the reaction HCOOH* → HCOO* + H* on Ru(0001) precovered with 1.3 dmpd per nm² (1.59 nm² cell, dmpd: 2,4-dimethylpentadienyl) was studied in optB88-vdW//rev-vdW-DF2 (remark: the same calculation in rev-vdW-DF2 missed its lab check on clean surfaces' barriers; any barrier to entering the layer is left out), where its energy of the transition state relative to the gas-phase reactant equals -0.70 eV.

Within r2SCAN+rVV10//rev-vdW-DF2, the reaction CH3OH* → CH3O* + H* on Rh(111) precovered with 1.9 (EtCp) per nm² (1.57 nm² cell) (remark: the same calculation in rev-vdW-DF2 missed its lab check on clean surfaces' barriers; any barrier to entering the layer is left out; the slab's lower magnetic state isn't used) is found to have an energy of the transition state relative to the gas-phase reactant of 0.03 eV.

Mo((CH3)3CN)2(N(CH3)2)2* → Mo(CH3C(CH2)(CH3)N)((CH3)3CN)(N(CH3)2)2* + H* on Mo(110) with 4.6 CO/nm² preadsorbed (1.75 nm² cell) was studied in RPBE//rev-vdW-DF2 (remark: any barrier to entering the layer is left out), where its energy of the transition state relative to the gas-phase reactant equals 0.78 eV.

the reaction Ir(cod)(Cp)* → Ir(Cp)* + cod* on Ir(111) precovered with 1.2 (Cp) per nm² (1.61 nm² cell, cod: 1,5-cyclooctadiene) was studied in RPBE//rev-vdW-DF2 (remark: a stray imaginary mode, so a lower structure may lie near; DFT didn't follow the whole path), where its energy of the transition state relative to the gas-phase reactant equals 3.35 eV.